First-principles data

C8H18N2O4 in C2/m, at 4 GPa by HSE06+D3(BJ) (remark: without LO-TO splitting) → top zone-centre optical mode 3215 cm⁻¹
NaDySSe in R3m by SevenNet-0 (machine-learned potential) → cell volume per atom 24.5 A^3/atom
Y3HfO in Pm-3m by HSE06 → ΔHf -1.04 eV/atom
ZrIrCuIn in F-43m by WC → ΔHf -0.44 eV/atom
Cs2CdZnF6 in P4/mmm, P4/mmm order with 67% unlike pairs by r2SCAN → cell volume per atom 16.5 A^3/atom
TaSi6CGe6 in R3m by r2SCAN → ΔHf 0.27 eV/atom
Ga5NAs3Sb in R3m by PET-OMat-S (machine-learned potential) → bulk modulus B 59 GPa
Nb2VPt in P42/mmc, spins ferromagnetic by HSEsol → magnetic moment per atom 0.24 μ_B/atom
FeCoPdNi in P2/m, +1% biaxial strain in the (001) plane, other dimensions held by PBEsol → D(E) averaged from about 0.2 eV below to about 0.2 eV above EF 0.947 states/eV per atom, mean Fermi velocity ⟨vF⟩ 3.120 10⁵ m/s, spin polarization near the Fermi level -68.09 %, largest on-site spin moment 2.825 Bohr magnetons, E_strain 3.474 meV atom⁻¹, mean in-plane stress (negative in compression) 4.957 GPa
AgCN in R3m, +1% biaxial strain in the (11-20) plane, other dimensions held by GW (G₀W₀@PBEsol) → calculated bandgap energy 5.69 eV
Ag7Cu in I4/mmm by optB88-vdW → calculated bandgap energy 0.00 eV
ZnGaSiN3 in Cc by PBEsol → lowest photon energy hν with α ≥ 10 μm⁻¹ 4.476 eV, optical reflectance for 589 nm light 17.36 %, index of refraction n for 589 nm light 2.428, extinction coefficient at 589 nm 0.000, index of refraction n for 193 nm light 2.714, extinction coefficient at 193 nm 1.248
YIn3AlN5 in Imm2, on the lattice of ScIn3AlN5 by HSE06 → transverse wave speed cT in a polycrystalline solid 2.739 km/s, elastic Debye temperature θD 380.9 K
BaSr2Ti3O9 in P4/mmm, +3% biaxial strain in the (100) plane, other dimensions held by PBEsol → lowest zone-centre optic mode frequency (negative when imaginary) -259.6 cm⁻¹, ε∞ (isotropic average) 6.629, n_avg (long-wavelength limit, mean over directions) 2.575
TaTiRu2 in P4/mmm by PET-OMat-S (machine-learned potential) → bulk modulus B 226 GPa
MnCdZn2 in I4/mmm by MS-B86bl → magnetic moment per atom 0.00 μ_B/atom
AuIn2 in Pnma, +2% biaxial strain in the (010) plane, other dimensions held by PBEsol → D(E) averaged from about 0.4 eV below to about 0.4 eV above EF 0.401 states/eV per atom, E_strain 8.029 meV atom⁻¹, mean in-plane stress (negative in compression) 2.766 GPa
HgLi2AcBi2 in P-3m1 by SevenNet-0 (machine-learned potential) → lowest zone-centre optic mode frequency (negative when imaginary) 26.37 cm⁻¹
RbSeO2F in P2_1/m, +1.6% biaxial strain in the (001) plane, other dimensions held by HSE03 → calculated bandgap energy 4.96 eV
Sr4N2FI in R-3m, on the lattice of Sr4N2FBr by PBEsol → calculated bandgap energy 1.75 eV
PtAl3 in P6_3/mmc by OFR2 → ΔHf -0.48 eV/atom
BiInCl6 in R-3 by vdW-DF-cx → cell volume per atom 26.4 A^3/atom
UNi6Ge6 in P6/mmm by rVV10 → D(E) averaged from about 0.4 eV below to about 0.4 eV above EF 0.980 states/eV per atom, spin polarization near the Fermi level 28.18 %, largest on-site spin moment 1.854 Bohr magnetons
Nb5CN4 in R-3m by PET-OMat-S (machine-learned potential) → VRH shear modulus G 103.4 GPa, Hill Young's modulus EH 275.6 GPa, elastic stiffness c11 407.3 GPa, elastic stiffness c12 184.2 GPa, elastic stiffness c13 231.3 GPa, elastic stiffness c33 369.8 GPa